DFT results

When the reaction Ti(N(CH3)2)(Cp)* → Ti(Cp)* + N(CH3)2* on N/Ti-terminated TiN(100) is calculated with RPBE//rev-vdW-DF2 (remark: the saddle has no imaginary mode on a rigid slab), the energy barrier for the surface reaction from the adsorbed initial state is 1.51 eV. When TiF3* ⟶ TiF2* + F* at the Al-terminated (110) facet of γ-phase TiAl is calculated with rev-vdW-DF2 (remark: this method missed its lab check), the energy barrier for the surface reaction from the adsorbed initial state is 0.72 eV. When the reaction Ta((CH3)3CN)(N(CH3)2)3* → Ta(N(CH3)2)3* + (CH3)3CN* on Si-terminated TaSi2(10-12) is calculated with r²SCAN+rVV10//rev-vdW-DF2 (remark: the same calculation in rev-vdW-DF2 missed its lab check), the energy barrier for the surface reaction from the adsorbed initial state is 1.09 eV and the transition-state energy relative to the gas-phase reactant is -1.49 eV. We ran r²SCAN+rVV10//rev-vdW-DF2 on *CH3CH(CH3)NCH2 → *CH3CH(CH3)NCH + *H on CoSi2(111) (Si-terminated) (remark: the same calculation in rev-vdW-DF2 missed its lab check) and found that its energy barrier for the surface reaction from the adsorbed initial state is 0.62 eV and its transition-state energy relative to the gas-phase reactant is -1.16 eV. When the reaction MoO(acac)2(OH)* → MoO(acac)2* + OH* on Mo(110) (acac: acetylacetonate) is calculated with rev-vdW-DF2 (remark: this method missed its lab check), the energy barrier for the surface reaction from the adsorbed initial state is 0.72 eV. We ran optB88-vdW//rev-vdW-DF2 on the reaction CH2NH2* → CHNH2* + H* on Al/Rh-terminated RhAl(110) (remark: the same calculation in rev-vdW-DF2 missed its lab check) and found that its energy barrier for the surface reaction from the adsorbed initial state is 0.72 eV. When the bond scission of adsorbed CH3CH2CHC that gives CH3CHCHC* and H* on nickel (111) is calculated with rev-vdW-DF2 (remark: this method missed its lab check), the energy barrier for the surface reaction from the adsorbed initial state is 0.81 eV. We ran r²SCAN+rVV10//rev-vdW-DF2 on the reaction cyclo[C(CCH)CHCH(O)CHCH]* → cyclo[C(CC)CHCH(O)CHCH]* + H* on Ru(10-11) (remark: the same calculation in rev-vdW-DF2 missed its lab check) and found that its energy barrier for the surface reaction from the adsorbed initial state is 0.71 eV. We ran rev-vdW-DF2 on the reaction Mo(OH)* → Mo* + OH* on Si-terminated tetragonal MoSi2(112) (remark: this method missed its lab check; the saddle is mainly another motion than the bond's breaking) and found that its energy barrier for the surface reaction from the adsorbed initial state is 1.27 eV. When the reaction CH3CH* → CH3* + CH* on Al/Co-terminated CoAl(110) is calculated with RPBE//rev-vdW-DF2, the energy barrier for the surface reaction from the adsorbed initial state is 1.23 eV. We ran RPBE//rev-vdW-DF2 on the reaction AlH2(hfac)* → AlH(hfac)* + H* on Al-terminated θ-CuAl2(001) (hfac: hexafluoroacetylacetonate) and found that its energy barrier for the surface reaction from the adsorbed initial state is 0.57 eV and its transition-state energy relative to the gas-phase reactant is -0.52 eV. We ran rev-vdW-DF2 on the reaction CHCHC* → CHC* + CH* on Rh(111) precovered with 7.9 O per nm² (1.01 nm² cell) (remark: this method missed its lab check on clean surfaces' barriers; the layer rearranges into a higher form than its reference, and a lower one may exist; the search may have missed a lower arrangement of the layer) and found that its energy barrier for the surface reaction from the adsorbed initial state is 1.47 eV, its Ea of the reverse step, with the products adsorbed apart as the reference is 1.01 eV and its ΔETS relative to the clean surface (gas-phase reference for both) is 2.00 eV. When the reaction Al(N(CH3)2)2(EtCp)* → Al(N(CH3)2)2* + (EtCp)* on Al/Ni-terminated NiAl(110) is calculated with optB88-vdW//rev-vdW-DF2 (remark: the same calculation in rev-vdW-DF2 missed its lab check; an earlier saddle may be higher), the energy barrier for the surface reaction from the adsorbed initial state is 0.83 eV and the transition-state energy relative to the gas-phase reactant is -1.89 eV. When CH3CH(CH2)CH3 transfer from adsorbed Al(CH3CH(CH2)CH3)(Cp) to the Al/Sc-terminated Al3Sc(111) surface leaving adsorbed Al(Cp) is calculated with RPBE//rev-vdW-DF2, the energy barrier for the surface reaction from the adsorbed initial state is 0.69 eV. When loss of the CH3N(CH3)CH2C(CH3)O ligand from Cu(CH3N(CH3)CH2C(CH3)O)* to the Cu(111) surface, leaving Cu* is calculated with optB88-vdW//rev-vdW-DF2 (remark: the same calculation in rev-vdW-DF2 missed its lab check; DFT didn't follow the whole path), the energy barrier for the surface reaction from the adsorbed initial state is 0.70 eV. We ran RPBE//rev-vdW-DF2 on the reaction Pt(CH3)(cod)* → Pt(CH3)* + cod* on Si-terminated PtSi(011) (axes b < a < c) (cod: 1,5-cyclooctadiene) (remark: a much lower path may exist; DFT didn't follow the whole path) and found that its energy barrier for the surface reaction from the adsorbed initial state is 1.42 eV. When Ir(111): cyclo[C(CHC)CHCHCHCH]* → cyclo[C(CHC)CCHCHCH]* + H* is calculated with r²SCAN+rVV10//rev-vdW-DF2 (remark: the same calculation in rev-vdW-DF2 missed its lab check), the energy barrier for the surface reaction from the adsorbed initial state is 1.11 eV. When the reaction PF* → F* + P* on Mo/N-terminated β-Mo2N(001) is calculated with rev-vdW-DF2 (remark: this method missed its lab check; the saddle is mainly another motion than the bond's breaking), the energy barrier for the surface reaction from the adsorbed initial state is 0.41 eV. We ran r²SCAN+rVV10//rev-vdW-DF2 on the reaction Al(CH2CHCH2)(C2H5)* → Al(C2H5)* + CH2CHCH2* on Al/Ir-terminated IrAl(110) (remark: the same calculation in rev-vdW-DF2 missed its lab check) and found that its energy barrier for the surface reaction from the adsorbed initial state is 0.26 eV. We ran rev-vdW-DF2 on the cleavage of cyclo[C(CH2CH3)(SiCl2)CHCHCHCH]* into (EtCp)* and SiCl2* on the Si-terminated (011) facet of IrSi (cell edges b < a < c) (remark: this method missed its lab check) and found that its energy barrier for the surface reaction from the adsorbed initial state is 1.02 eV. When CH2NH2* → CH2* + NH2* on HfSi(210) (Si-term., b < c < a) is calculated with optB88-vdW//rev-vdW-DF2 (remark: the same calculation in rev-vdW-DF2 missed its lab check), the energy barrier for the surface reaction from the adsorbed initial state is 0.91 eV. When the reaction SiBr2I* → SiBrI* + Br* on Si-terminated Mo3Si(110) is calculated with rev-vdW-DF2 (remark: this method missed its lab check), the energy barrier for the surface reaction from the adsorbed initial state is 0.26 eV. When breakdown of CCNH2 already adsorbed on cobalt (0001) into CNH2* and adsorbed C is calculated with optB88-vdW//rev-vdW-DF2 (remark: the same calculation in rev-vdW-DF2 missed its lab check), the energy barrier for the surface reaction from the adsorbed initial state is 0.95 eV. When dissociation of adsorbed CN into C and N adatoms on the Si-terminated NiSi2(111) surface is calculated with RPBE//rev-vdW-DF2 (remark: the surface itself rearranges; a much lower path may exist), the energy barrier for the surface reaction from the adsorbed initial state is 3.20 eV. When the reaction Ta((CH3)3CN)(N(CH3)2)2(NH)* → Ta((CH3)3CN)(N(CH3)2)2N* + H* on N-terminated ε-TaN(10-11) is calculated with RPBE//rev-vdW-DF2, the energy barrier for the surface reaction from the adsorbed initial state is 1.53 eV. We ran rev-vdW-DF2 on *AlCl3 → *AlCl2 + *Cl on Al3Ti(110) (Al-terminated) (remark: this method missed its lab check) and found that its energy barrier for the surface reaction from the adsorbed initial state is 0.24 eV and its transition-state energy relative to the gas-phase reactant is -1.82 eV. We ran RPBE//rev-vdW-DF2 on the reaction Si2H6* → 2 SiH3* on Si/Ti-terminated C54-TiSi2(131) (axes a < b < c) and found that its energy barrier for the surface reaction from the adsorbed initial state is 0.76 eV and its transition-state energy relative to the gas-phase reactant is 0.09 eV. When CH3C(CH)O* → CH3CO* + CH* on W(110) is calculated with RPBE//rev-vdW-DF2, the energy barrier for the surface reaction from the adsorbed initial state is 0.52 eV. We ran rev-vdW-DF2 on the reaction Ru(acac)* → Ru* + acac* on Ru/Si-terminated CsCl-type RuSi(110) (acac: acetylacetonate) (remark: this method missed its lab check) and found that its energy barrier for the surface reaction from the adsorbed initial state is 1.10 eV. We ran RPBE//rev-vdW-DF2 on SiHCl2_ad → SiCl2_ad + H_ad on δ-Ni2Si (100) (Ni-terminated, axes b < a < c) and found that its energy barrier for the surface reaction from the adsorbed initial state is 0.25 eV. When the reaction AlH(CH3)2Cl* → Al(CH3)2Cl* + H* on Al-terminated RuAl(100) is calculated with optB88-vdW//rev-vdW-DF2 (remark: the same calculation in rev-vdW-DF2 missed its lab check), the energy barrier for the surface reaction from the adsorbed initial state is 0.66 eV. When the fragmentation of adsorbed CH2C(C)CH2 into CH2CC and CH2 adspecies on Al-terminated Al3Ta(110) is calculated with r²SCAN+rVV10//rev-vdW-DF2 (remark: the same calculation in rev-vdW-DF2 missed its lab check), the energy barrier for the surface reaction from the adsorbed initial state is 1.49 eV.